Simulation summary

When V2O3 in P1 is calculated with r2SCAN+U shifted to the HSE06 gap, the zero-frequency electronic refractive index is 2.34, the clamped-ion dielectric permittivity ε(∞) is 5.46, the real refractive index (589 nm) is 2.44, the optical anisotropy Δn in the long-wavelength limit is 0.071, the birefringence Δn at 589 nm is 0.086 and the Abbe coefficient is 16. We ran r2SCAN+U shifted to the HSE06 gap on RuCr2Sr6O12 in P-1 and found that its zero-frequency electronic refractive index is 2.75, its clamped-ion dielectric permittivity ε(∞) is 7.58, its real refractive index (589 nm) is 2.13, its optical anisotropy Δn in the long-wavelength limit is 1.012, its birefringence Δn at 589 nm is 0.611 and its direct absorption onset at α = 1 μm⁻¹ is 0.77 eV. We ran r2SCAN+rVV10 shifted to the HSE06 gap on C12H18N6O in C2/c and found that its zero-frequency electronic refractive index is 1.76, its clamped-ion dielectric permittivity ε(∞) is 3.10, its real refractive index (589 nm) is 1.82, its optical anisotropy Δn in the long-wavelength limit is 0.432, its birefringence Δn at 589 nm is 0.525 and its Abbe coefficient is 17. When Dy2Na2B2TeO10 in P21/c is calculated with r2SCAN shifted to the HSE06 gap, the zero-frequency electronic refractive index is 1.75, the clamped-ion dielectric permittivity ε(∞) is 3.08, the real refractive index (589 nm) is 1.78, the optical anisotropy Δn in the long-wavelength limit is 0.017, the birefringence Δn at 589 nm is 0.018 and the Abbe coefficient is 51. We ran r2SCAN+U shifted to the HSE06 gap on CoLiRbO3 in Cmcm and found that its zero-frequency electronic refractive index is 2.20, its clamped-ion dielectric permittivity ε(∞) is 4.84, its real refractive index (589 nm) is 2.55, its optical anisotropy Δn in the long-wavelength limit is 0.251, its birefringence Δn at 589 nm is 0.504 and its direct absorption onset at α = 1 μm⁻¹ is 2.20 eV. We ran r2SCAN shifted to the HSE06 gap on MgY2S4 in Pnma and found that its zero-frequency electronic refractive index is 2.22, its clamped-ion dielectric permittivity ε(∞) is 4.93, its real refractive index (589 nm) is 2.32, its optical anisotropy Δn in the long-wavelength limit is 0.024, its birefringence Δn at 589 nm is 0.034 and its Abbe coefficient is 17. When SnAl2O4 in Ama2 is calculated with r2SCAN shifted to the HSE06 gap, the zero-frequency electronic refractive index is 1.85, the clamped-ion dielectric permittivity ε(∞) is 3.41, the real refractive index (589 nm) is 1.89, the optical anisotropy Δn in the long-wavelength limit is 0.087, the birefringence Δn at 589 nm is 0.103 and the Abbe coefficient is 26. We ran r2SCAN+rVV10 shifted to the HSE06 gap on Cm(NO3)(OH)2 in P21 and found that its zero-frequency electronic refractive index is 1.80, its clamped-ion dielectric permittivity ε(∞) is 3.23, its real refractive index (589 nm) is 1.82, its optical anisotropy Δn in the long-wavelength limit is 0.141, its birefringence Δn at 589 nm is 0.150 and its Abbe coefficient is 47. When Na2LiNpI6 in R3 is calculated with r2SCAN+rVV10 shifted to the HSE06 gap, the zero-frequency electronic refractive index is 1.89, the clamped-ion dielectric permittivity ε(∞) is 3.57, the real refractive index (589 nm) is 1.94, the optical anisotropy Δn in the long-wavelength limit is 0.026, the birefringence Δn at 589 nm is 0.034 and the Abbe coefficient is 27. We ran r2SCAN shifted to the HSE06 gap on NpHgPb2O8 in Cmmm and found that its zero-frequency electronic refractive index is 2.40, its clamped-ion dielectric permittivity ε(∞) is 5.76, its real refractive index (589 nm) is 2.70, its optical anisotropy Δn in the long-wavelength limit is 0.201, its birefringence Δn at 589 nm is 0.512 and its direct absorption onset at α = 1 μm⁻¹ is 2.24 eV. When Fr2RbCoF6 in Immm is calculated with r2SCAN+U shifted to the HSE06 gap, the zero-frequency electronic refractive index is 1.57, the clamped-ion dielectric permittivity ε(∞) is 2.46, the real refractive index (589 nm) is 1.58, the Abbe coefficient is 51, the direct absorption onset at α = 1 μm⁻¹ is 4.24 eV and the theoretical onset energy in excess of the band gap Eg is 0.18 eV. We ran r2SCAN+rVV10 shifted to the HSE06 gap on TiCu3NaTe4 in P-43m and found that its zero-frequency electronic refractive index is 2.78, its clamped-ion dielectric permittivity ε(∞) is 7.74, its real refractive index (589 nm) is 3.36, its direct absorption onset at α = 1 μm⁻¹ is 2.35 eV, its theoretical onset energy in excess of the band gap Eg is 0.41 eV and its direct absorption onset at α = 10 μm⁻¹ is 2.45 eV. We ran r2SCAN+rVV10 shifted to the HSE06 gap on InGdSe2 in R-3m and found that its zero-frequency electronic refractive index is 2.94, its clamped-ion dielectric permittivity ε(∞) is 8.65, its real refractive index (589 nm) is 3.48, its optical anisotropy Δn in the long-wavelength limit is 0.147, its birefringence Δn at 589 nm is 0.373 and its direct absorption onset at α = 1 μm⁻¹ is 2.06 eV. When Ru2MgNa3O6 in P-1 is calculated with r2SCAN shifted to the HSE06 gap, the zero-frequency electronic refractive index is 2.72, the clamped-ion dielectric permittivity ε(∞) is 7.40, the real refractive index (589 nm) is 2.12, the optical anisotropy Δn in the long-wavelength limit is 1.362, the birefringence Δn at 589 nm is 0.447 and the direct absorption onset at α = 1 μm⁻¹ is 1.43 eV. When Pu3Ba4NaO12 in C2/m is calculated with r2SCAN shifted to the HSE06 gap, the zero-frequency electronic refractive index is 2.03, the clamped-ion dielectric permittivity ε(∞) is 4.14, the real refractive index (589 nm) is 2.10, the optical anisotropy Δn in the long-wavelength limit is 0.052, the birefringence Δn at 589 nm is 0.082 and the direct absorption onset at α = 1 μm⁻¹ is 3.02 eV. We ran r2SCAN+rVV10 shifted to the HSE06 gap on CsKCa2As2 in P4mm and found that its zero-frequency electronic refractive index is 2.39, its clamped-ion dielectric permittivity ε(∞) is 5.70, its real refractive index (589 nm) is 2.73, its optical anisotropy Δn in the long-wavelength limit is 0.009, its birefringence Δn at 589 nm is 0.006 and its direct absorption onset at α = 1 μm⁻¹ is 2.43 eV. We ran r2SCAN+U shifted to the HSE06 gap on LiCoSe2O8 in C2/m and found that its zero-frequency electronic refractive index is 1.95, its clamped-ion dielectric permittivity ε(∞) is 3.81, its real refractive index (589 nm) is 2.07, its optical anisotropy Δn in the long-wavelength limit is 0.042, its birefringence Δn at 589 nm is 0.087 and its direct absorption onset at α = 1 μm⁻¹ is 2.66 eV. We ran r2SCAN shifted to the HSE06 gap on ErWO4Cl in C2/m and found that its zero-frequency electronic refractive index is 1.90, its clamped-ion dielectric permittivity ε(∞) is 3.60, its real refractive index (589 nm) is 1.93, its optical anisotropy Δn in the long-wavelength limit is 0.096, its birefringence Δn at 589 nm is 0.104 and its Abbe coefficient is 36. When AlKGe2O6 in C2/c is calculated with r2SCAN shifted to the HSE06 gap, the zero-frequency electronic refractive index is 1.60, the clamped-ion dielectric permittivity ε(∞) is 2.57, the real refractive index (589 nm) is 1.62, the optical anisotropy Δn in the long-wavelength limit is 0.023, the birefringence Δn at 589 nm is 0.023 and the Abbe coefficient is 56. When FrBiS2 in R-3m is calculated with r2SCAN shifted to the HSE06 gap+SOC, the zero-frequency electronic refractive index is 2.87, the clamped-ion dielectric permittivity ε(∞) is 8.24, the real refractive index (589 nm) is 3.57, the optical anisotropy Δn in the long-wavelength limit is 0.243, the birefringence Δn at 589 nm is 0.565 and the direct absorption onset at α = 1 μm⁻¹ is 1.84 eV. When C22H26N4O2S2 in P-1 is calculated with r2SCAN+rVV10 shifted to the HSE06 gap, the zero-frequency electronic refractive index is 1.80, the clamped-ion dielectric permittivity ε(∞) is 3.23, the real refractive index (589 nm) is 1.85, the optical anisotropy Δn in the long-wavelength limit is 0.299, the birefringence Δn at 589 nm is 0.343 and the Abbe coefficient is 20. We ran r2SCAN+U shifted to the HSE06 gap on MnVO4·H2O in C2/c and found that its zero-frequency electronic refractive index is 1.98, its clamped-ion dielectric permittivity ε(∞) is 3.91, its real refractive index (589 nm) is 2.05, its optical anisotropy Δn in the long-wavelength limit is 0.201, its birefringence Δn at 589 nm is 0.219 and its Abbe coefficient is 19. We ran r2SCAN shifted to the HSE06 gap+SOC on RbSbS2O8 in R32 and found that its zero-frequency electronic refractive index is 1.75, its clamped-ion dielectric permittivity ε(∞) is 3.07, its real refractive index (589 nm) is 1.79, its optical anisotropy Δn in the long-wavelength limit is 0.029, its birefringence Δn at 589 nm is 0.027 and its Abbe coefficient is 29. When Na2SH2Se in Pmc21 is calculated with r2SCAN shifted to the HSE06 gap, the zero-frequency electronic refractive index is 1.65, the clamped-ion dielectric permittivity ε(∞) is 2.73, the real refractive index (589 nm) is 1.69, the optical anisotropy Δn in the long-wavelength limit is 0.021, the birefringence Δn at 589 nm is 0.017 and the Abbe coefficient is 24.